PBEsol on HSE06 geometries run on hexagonal lanthanum sesquioxide, Y_La-Hᵢ, charge 0, spin 1/2, about Cs symmetry, nucleus: La with 7 O at 2.35 to 2.74 Å, 4.81 Å from the atom with the most spin, mean of 2 alike (remark: this charge is never the stable one; the isotropic part lacks core polarization) finished: isotropic HFCC for lanthanum-139 = 26.1 MHz, anisotropic ¹³⁹La hyperfine coupling constant b (A∥ = a + 2b) = 4.90 MHz